Computed values

According to r2SCAN, Rb1 S4 Zr2 (P2$_1$/m) has a volume of 27.1 Å³ per atom.
According to r2SCAN+rVV10, a Ge1 N8 P4 Sn1(011) slab (Pc) has a surface energy of 1.22 J/m².
At the NEVPT2 level, CdSiP$_2$ chalcopyrite shows an energy of Co²⁺'s ⁴T1(F) band of 0.93 eV and an energy of Co²⁺'s ⁴T1(P) band of 2.40 eV.
At the r2SCAN level, Si3 Tc5 (I4/mcm) shows a density of 8.97 g/cm³, an energy above competing phases of 24 meV/atom, a cohesive energy of 6.09 eV/atom and a states at Fermi level of 0.82 per eV per atom. In the lab, Si3 Tc5 (phase not stated) shows a density of 8.968 g/cm³ (X-ray).
At the r2SCAN+rVV10 level, NaBa5As2O (I4/mcm) shows a volume of 37.6 Å³ per atom.
At the r2SCAN level, a Ce2 O6 Th1(015) slab (Immm) shows a surface energy of 1.06 J/m².
According to r2SCAN, the H interstitial in Pt2 Sr1 U1 (Pmmn) has a binding energy of one added H atom of 0.45 eV, a volume that one added H atom takes up of 5.2 Å³ and a change of the cell's net moment with one H atom added of 0.03 μB.
At the r2SCAN+rVV10 level, S9 Ta2 Ti1 (P2$_1$/m) shows an energy of formation of -1.01 eV per atom.